Calculated properties

We ran r²SCAN on an O atom (bonded to 2 In and 2 Zn; 3.06 Å from the defect) at an O vacancy (charge 0; the missing O was bonded to 3 In; nearest metals In at 1.8 Å, In at 1.9 Å, In at 2.7 Å, Zn at 3.0 Å and Zn at 3.3 Å) in amorphous In-Zn oxide (In:Zn = 1:1) (remark: not checked against measurements; a learned potential made the glass; with the core hole its sign may differ) and found that its initial-state O 1s binding-energy shift (relative to its element's mean in the defect-free film) is 0.26 eV and its initial-state O 1s binding-energy shift (relative to the same atom without the defect) is 0.02 eV.
When an O atom (of a hydroxyl; neighbours Ga at 1.98 Å (which has 5 O), In at 2.29 Å (5 O), In at 2.57 Å (4 O); H at 0.976 Å; 0.98 Å from the defect) at interstitial H (charge -1; as a hydroxyl; nearest metals Ga at 2.6 Å, Ga at 2.6 Å, In at 2.8 Å, Ga at 3.1 Å and Ga at 3.1 Å) in amorphous In-Ga oxide (In:Ga = 1:5) is calculated with r²SCAN (remark: not checked against measurements; a learned potential made the glass; metals trap two of the electrons, and in HSE06 such forms are almost never as stable as charge +1; without the cell's charged background, about 0.2 eV higher per unit of positive charge; with the core hole its sign may differ), the initial-state O 1s binding-energy shift (relative to its element's mean in the defect-free film) is 0.02 eV and the initial-state O 1s binding-energy shift (relative to the same atom without the defect) is -0.01 eV.
We ran r²SCAN on an O atom (bonded to 1 In, 2 Ga and 1 Zn; 3.94 Å from the defect) at interstitial H (charge -1; as a hydroxyl; nearest metals Zn at 2.5 Å, Zn at 2.5 Å, Zn at 2.5 Å, Ga at 3.2 Å and Ga at 3.2 Å) in amorphous indium gallium zinc oxide with an atomic ratio of In:Ga:Zn = 1:2:1 (remark: not checked against measurements; a learned potential made the glass; metals trap two of the electrons, and in HSE06 such forms are almost never as stable as charge +1; includes a lasting rearrangement of the glass; without the cell's charged background, about 0.2 eV higher per unit of positive charge; with the core hole its sign may differ) and found that its initial-state O 1s binding-energy shift (relative to its element's mean in the defect-free film) is 0.21 eV and its initial-state O 1s binding-energy shift (relative to the same atom without the defect) is 0.60 eV.
We ran r²SCAN on an O atom (bonded to 3 Ga; 3.94 Å from the defect) at interstitial H (charge -1; as H on metal; nearest metals In at 1.8 Å, Ga at 2.1 Å, In at 2.3 Å, Ga at 3.3 Å and In at 3.4 Å) in a-InGaO (In:Ga = 1:1) (remark: not checked against measurements; a learned potential made the glass; usually not the lowest form at this charge; without the cell's charged background, about 0.2 eV higher per unit of positive charge; with the core hole its sign may differ) and found that its initial-state O 1s binding-energy shift (relative to its element's mean in the defect-free film) is 0.53 eV and its initial-state O 1s binding-energy shift (relative to the same atom without the defect) is -0.33 eV.
When an O atom (bonded to 1 In, 1 Ga and 2 Zn; 3.57 Å from the defect) at interstitial H (charge -1; as H on metal; nearest metals Zn at 1.6 Å, Zn at 2.6 Å, Ga at 2.7 Å, Zn at 3.1 Å and In at 3.1 Å) in low-density a-InGaZnO4 (ρ = 5.24 g/cm³) is calculated with r²SCAN (remark: not checked against measurements; a learned potential made the glass; usually not the lowest form at this charge; without the cell's charged background, about 0.2 eV higher per unit of positive charge; with the core hole its sign may differ), the initial-state O 1s binding-energy shift (relative to its element's mean in the defect-free film) is -0.47 eV and the initial-state O 1s binding-energy shift (relative to the same atom without the defect) is -0.14 eV.
We ran r²SCAN on an O atom (bonded to 2 In and 2 Zn; 3.56 Å from the defect) at an O vacancy (charge +2; the missing O was bonded to 2 In and 2 Zn; nearest metals In at 2.2 Å, Zn at 2.3 Å, Zn at 2.4 Å, In at 2.6 Å and Zn at 3.4 Å) in a-InZnO (In:Zn = 1:2) (remark: not checked against measurements; a learned potential made the glass; includes a lasting rearrangement of the glass; without the cell's charged background, about 0.2 eV higher per unit of positive charge; with the core hole its sign may differ) and found that its initial-state O 1s binding-energy shift (relative to its element's mean in the defect-free film) is -0.08 eV and its initial-state O 1s binding-energy shift (relative to the same atom without the defect) is 0.22 eV.
We ran r²SCAN on an O atom (bonded to 3 In and 1 Zn; 3.11 Å from the defect) at an O vacancy holding one H (charge -1; as H on metal; the missing O was bonded to 2 In and 2 Zn; nearest metals In at 1.3 Å, In at 1.7 Å, In at 2.8 Å, Zn at 3.8 Å and Ga at 3.8 Å) in amorphous In-Ga-Zn oxide (In:Ga:Zn = 3:1:2) (remark: not checked against measurements; a learned potential made the glass; metals trap two of the electrons, and in HSE06 such forms are almost never as stable as charge +1; without the cell's charged background, about 0.2 eV higher per unit of positive charge; with the core hole its sign may differ) and found that its initial-state O 1s binding-energy shift (relative to its element's mean in the defect-free film) is -0.21 eV and its initial-state O 1s binding-energy shift (relative to the same atom without the defect) is -0.14 eV.
When an O atom (bonded to 2 Ga; to 1 In and 2 Ga without the defect; 1.75 Å from the defect) at interstitial H (charge -1; as a hydroxyl; nearest metals In at 2.6 Å, In at 2.8 Å, Ga at 2.9 Å, Ga at 3.0 Å and Ga at 3.4 Å) in a-InGaO (In:Ga = 1:2) is calculated with r²SCAN (remark: not checked against measurements; a learned potential made the glass; metals trap two of the electrons, and in HSE06 such forms are almost never as stable as charge +1; without the cell's charged background, about 0.2 eV higher per unit of positive charge; with the core hole its sign may differ), the initial-state O 1s binding-energy shift (relative to its element's mean in the defect-free film) is -0.70 eV and the initial-state O 1s binding-energy shift (relative to the same atom without the defect) is -0.55 eV.
When an O atom (bonded to 2 In and 1 Ga; 3.40 Å from the defect) at an O vacancy holding one H (charge +1; as H on metal; the missing O was bonded to 2 In and 1 Ga; nearest metals In at 2.1 Å, In at 2.1 Å, Ga at 2.8 Å, Zn at 3.7 Å and Ga at 3.9 Å) in amorphous indium gallium zinc oxide with an atomic ratio of In:Ga:Zn = 2:1:1 is calculated with r²SCAN (remark: not checked against measurements; a learned potential made the glass; includes a lasting rearrangement of the glass; without the cell's charged background, about 0.2 eV higher per unit of positive charge; with the core hole its sign may differ), the initial-state O 1s binding-energy shift (relative to its element's mean in the defect-free film) is -0.06 eV and the initial-state O 1s binding-energy shift (relative to the same atom without the defect) is -0.14 eV.
When an O atom (bonded to 1 In, 1 Ga and 1 Zn; 3.14 Å from the defect) at interstitial H (charge +1; as a hydroxyl; nearest metals Ga at 2.4 Å, In at 2.7 Å, In at 2.7 Å, Ga at 3.0 Å and Zn at 3.3 Å) in amorphous indium gallium zinc oxide with an atomic ratio of In:Ga:Zn = 1:3:2 is calculated with r²SCAN (remark: not checked against measurements; a learned potential made the glass; without the cell's charged background, about 0.2 eV higher per unit of positive charge; with the core hole its sign may differ), the initial-state O 1s binding-energy shift (relative to its element's mean in the defect-free film) is -0.17 eV and the initial-state O 1s binding-energy shift (relative to the same atom without the defect) is 0.16 eV.
When an O atom (bonded to 2 In and 1 Zn; 3.77 Å from the defect) at interstitial H (charge +1; as a hydroxyl; nearest metals Ga at 2.4 Å, Ga at 2.7 Å, In at 2.8 Å, Ga at 3.1 Å and Ga at 3.4 Å) in amorphous In-Ga-Zn oxide (In:Ga:Zn = 3:2:1) is calculated with r²SCAN (remark: not checked against measurements; a learned potential made the glass; without the cell's charged background, about 0.2 eV higher per unit of positive charge; with the core hole its sign may differ), the initial-state O 1s binding-energy shift (relative to its element's mean in the defect-free film) is 0.19 eV and the initial-state O 1s binding-energy shift (relative to the same atom without the defect) is 0.03 eV.
When an O atom (bonded to 2 In and 1 Ga; 2.46 Å from the defect) at an O vacancy (charge +2; the missing O was bonded to 1 In, 2 Ga and 1 Zn; nearest metals In at 2.2 Å, Ga at 2.2 Å, Ga at 2.4 Å, Zn at 3.1 Å and Ga at 3.2 Å) in amorphous indium gallium zinc oxide with an atomic ratio of In:Ga:Zn = 4:2:3 is calculated with r²SCAN (remark: not checked against measurements; a learned potential made the glass; the structure isn't a minimum in HSE06; without the cell's charged background, about 0.2 eV higher per unit of positive charge; with the core hole its sign may differ), the initial-state O 1s binding-energy shift (relative to its element's mean in the defect-free film) is -0.08 eV and the initial-state O 1s binding-energy shift (relative to the same atom without the defect) is 0.42 eV.
When an O atom (bonded to 2 In, 1 Ga and 1 Zn; 3.60 Å from the defect) at interstitial H (charge -1; as a hydroxyl; nearest metals Ga at 2.4 Å, Ga at 2.6 Å, Zn at 2.6 Å, In at 2.7 Å and In at 2.8 Å) in amorphous indium gallium zinc oxide with an atomic ratio of In:Ga:Zn = 5:1:3 is calculated with r²SCAN (remark: not checked against measurements; a learned potential made the glass; it may ionize in a larger cell; metals trap two of the electrons, and in HSE06 such forms are almost never as stable as charge +1; includes a lasting rearrangement of the glass; without the cell's charged background, about 0.2 eV higher per unit of positive charge; with the core hole its sign may differ), the initial-state O 1s binding-energy shift (relative to its element's mean in the defect-free film) is 0.62 eV and the initial-state O 1s binding-energy shift (relative to the same atom without the defect) is -0.27 eV.
When an O atom (bonded to 4 Zn; 3.27 Å from the defect) at an O vacancy (charge +2; the missing O was bonded to 1 In, 2 Ga and 1 Zn; nearest metals Zn at 2.3 Å, In at 2.6 Å, Ga at 2.8 Å, Ga at 2.9 Å and Ga at 3.1 Å) in amorphous indium gallium zinc oxide with an atomic ratio of In:Ga:Zn = 1:3:6 is calculated with r²SCAN (remark: not checked against measurements; a learned potential made the glass; without the cell's charged background, about 0.2 eV higher per unit of positive charge; with the core hole its sign may differ), the initial-state O 1s binding-energy shift (relative to its element's mean in the defect-free film) is 0.11 eV and the initial-state O 1s binding-energy shift (relative to the same atom without the defect) is 0.14 eV.
When an O atom (bonded to 4 Zn; 3.29 Å from the defect) at an O vacancy holding one H (charge +1; as H on metal; the missing O was bonded to 4 Zn; nearest metals Zn at 1.8 Å, Zn at 2.0 Å, Zn at 2.5 Å, Zn at 3.0 Å and Ga at 3.0 Å) in a-GaZnO (Ga:Zn = 1:2) is calculated with r²SCAN (remark: not checked against measurements; a learned potential made the glass; without the cell's charged background, about 0.2 eV higher per unit of positive charge; with the core hole its sign may differ), the initial-state O 1s binding-energy shift (relative to its element's mean in the defect-free film) is 0.14 eV and the initial-state O 1s binding-energy shift (relative to the same atom without the defect) is 0.02 eV.
We ran r²SCAN on an O atom (bonded to 4 In; 3.52 Å from the defect) at interstitial H (charge -1; as a hydroxyl; nearest metals In at 2.3 Å, Zn at 2.3 Å, In at 2.4 Å, In at 2.5 Å and In at 2.9 Å) in a-InZnO (In:Zn = 2:1) (remark: not checked against measurements; a learned potential made the glass; it may ionize in a larger cell; metals trap two of the electrons, and in HSE06 such forms are almost never as stable as charge +1; includes a lasting rearrangement of the glass; without the cell's charged background, about 0.2 eV higher per unit of positive charge; with the core hole its sign may differ) and found that its initial-state O 1s binding-energy shift (relative to its element's mean in the defect-free film) is -0.04 eV and its initial-state O 1s binding-energy shift (relative to the same atom without the defect) is 0.12 eV.